{"compound": "orthorhombic PdTiSi₂", "space_group": "Pmn2₁", "method": "optB88-vdW", "remark": "doubtful: it includes the strain energy of another functional's geometry", "formation energy [eV per atom]": -0.43}
{"compound": "GeSb2Te4", "space_group": "R3m", "system": "sheet, 1 layer", "method": "DFT (PBE)", "remark": "doubtful: it includes the strain energy of another functional's geometry", "formation energy [eV per atom]": -0.10}
{"compound": "L10 MnGa", "space_group": "P4/mmm", "method": "PET-OMat-S (machine-learned potential)", "formation energy [eV per atom]": -0.15}
{"compound": "rhombohedral SbI3", "space_group": "R-3", "lab value": "formation enthalpy -100 kJ/mol (BiI3 type)", "method": "r2SCAN+D3(BJ)", "formation energy [eV per atom]": -0.65}
{"compound": "Zn2SnGeO6", "space_group": "Ima2", "method": "DFT (PBE)", "formation energy [eV per atom]": -1.44}
{"compound": "orthorhombic KRbS₃", "space_group": "Cmc2₁", "method": "optB88-vdW", "formation energy [eV per atom]": -1.16}
{"compound": "monoclinic TiHf₂SiO₈", "space_group": "Pm", "method": "DFT (PBEsol)", "formation energy [eV per atom]": -3.20}
{"compound": "trigonal ZrCdCSe", "space_group": "P3m1", "method": "PW91", "remark": "doubtful: it includes the strain energy of another functional's geometry", "formation energy [eV per atom]": 0.00}